| Crystal | Symmetry | System | Method | Remark | Result | measured |
|---|---|---|---|---|---|---|
| cubic V6WGe | #200 | neutral Ge vacancy (Vac(Ge)), 32 atoms per supercell | HSE06 | - | N(E) within ~0.4 eV of EF 0.711 states/eV per atom | - |
| tetragonal YFe2Ga2C | #123 | La incorporated on the Y sublattice (LaY), on 1 of 4 sublattice sites | r²SCAN | - | N(E) within ~0.4 eV of EF 0.547 states/eV per atom | - |
| trigonal UV2O6 | #162 | Nb incorporated on the vanadium sublattice (Nb(V)), 25% Nb substitution | LDA+U | doubtful | N(E) within ~0.4 eV of EF 0.433 states/eV per atom; spin polarisation near the Fermi level 82.03 % | - |
| TiAl3-type VPt3 | - | - | AM05 | - | N(E) within ~0.4 eV of EF 0.987 states/eV per atom; spin polarisation near the Fermi level 16.25 %; highest spin moment of any atom 0.493 Bohr magnetons | VPt3 (phase not stated): ordered moment = 1 μB (for V, 1.7 K, atomically ordered) |